## ZrInAl2 (I-4m2)
r2SCAN results
volume: 19.0 Å³/atom

## CdZn3TeSSe2 (No. 38)
Stillinger-Weber (force field) results
lowest optical phonon at the zone centre (negative if imaginary): 71.86 cm⁻¹

## strontium palladium chloride SrPdCl6 (No. 148)
PBEsol results
shear modulus (Hill average): 8.97 GPa
Young's modulus (Hill average): 24.14 GPa
elastic constant C11: 38.04 GPa
elastic constant C12: 17.16 GPa
elastic constant C13: 20.00 GPa

## barium strontium magnesium silicide BaSrMg2Si2 (No. 99)
HSE06 results
calculated band gap: 0.00 eV

## TaNbCo3Cu intermetallic (No. 160), (0001)-plane biaxial strain: +3%, cell clamped out of plane
r2SCAN+SOC results
density of states within about 0.2 eV of the Fermi level: 1.074 states/eV per atom
energy relative to the unstrained cell: 37.11 meV/atom
mean in-plane stress, positive in tension: 14.56 GPa

## Sc2SbTe (No. 166), with the lattice vectors of Sc2SbSe
HSE06 results
lowest optical phonon at the zone centre (negative if imaginary): 142.8 cm⁻¹

## rubidium thallium mercury sulfide RbTlHgS2 (No. 13)
optB88-vdW results
energy of formation: -0.65 eV/atom

## Sb3AlN3P (No. 156)
PBEsol results
energy of formation: 0.36 eV/atom

## Fr2KInH2F4 (No. 139)
r2SCAN results
mean electron mass: 0.78 m_e

## Cd4ZnS4Te (No. 119)
PBEsol results
energy of formation: -0.59 eV/atom

## scandium indium aluminum nitride Sc3In2Al2N7 (No. 166), (0001) in-plane biaxial strain of +1%
PET-OMat-S (machine-learned potential) results
remark: without LO-TO splitting
top optical phonon: 638 cm-1

## TiCuAl intermetallic (No. 129), with the lattice vectors of VCuAl
HSE06 results
density of states within about 0.2 eV of the Fermi level: 0.445 states/eV per atom

## calcium iridium boride CaIr3B (No. 221)
r2SCAN results
volume: 14.6 Å³/atom

## ZrTiZn4 intermetallic (No. 216), (001) in-plane biaxial strain of +2.25%
PBEsol results
density of states within about 0.2 eV of the Fermi level: 0.714 states/eV per atom
spin polarisation near the Fermi level: -25.28 %
largest spin moment on one atom: 1.117 μB
energy relative to the unstrained cell: 10.19 meV/atom
mean in-plane stress, positive in tension: 4.573 GPa

## TiNi4Pt intermetallic (No. 216)
PBEsol results
remark: without LO-TO splitting
top optical phonon: 433 cm-1

## AlB2P2Sb (No. 156)
PBEsol results
volume: 16.6 Å³/atom

## In7Al (Fm-3m)
r2SCAN-L results
remark: doubtful
density of states within about 0.2 eV of the Fermi level: 0.478 states/eV per atom

## PbSe2 (Pa-3)
HSE06 results
remark: without LO-TO splitting
top optical phonon: 282 cm-1

## Pt2GeSi (No. 225)
MACE-MPA-0 (machine-learned potential) results
lowest optical phonon at the zone centre (negative if imaginary): 27.75 cm⁻¹

## hafnium zirconium molybdenum nitride Hf2ZrMoN4 (No. 47)
r2SCAN results
volume: 11.4 Å³/atom

## HfFeIrIn intermetallic (No. 216)
LDA results
energy of formation: -0.48 eV/atom

## rubidium potassium thallium iodide Rb2KTlI4 (No. 10), under uniaxial strain of -2.4% in the [100] direction
PET-MAD-S 1.6 (machine-learned potential) results
volume: 46.9 Å³/atom

## La2Zn3InAl4 intermetallic (No. 38)
MACE-MPA-0 (machine-learned potential) results
shear modulus (Hill average): 43.10 GPa
Young's modulus (Hill average): 107.9 GPa
Poisson's ratio (Hill average): 0.252
longitudinal speed of sound in a polycrystal: 4.877 km/s
transverse speed of sound in a polycrystal: 2.810 km/s
elastic Debye temperature: 335.7 K

## In5N2PAs2 (No. 160), (0001) in-plane biaxial strain of +0.8%
EV93 results
density of states within about 0.2 eV of the Fermi level: 0.078 states/eV per atom